{"compound": "Si-site C complexed with H in the vicinity of the interface between SiO2 and basal-plane 4H-SiC", "system": "1.4 Å deep in 4H-SiC, interface 2, C-face (000-1) 4H-SiC/SiO2", "method": "DFT-HSE06", "remark": "one site in one model; this method missed its lab check", "Fermi level above the 4H-SiC VBM at which charge states +1 and 0 have equal formation energy [eV]": 1.60, "Fermi level above the 4H-SiC VBM at which charge states 0 and -1 have equal formation energy [eV]": 2.82}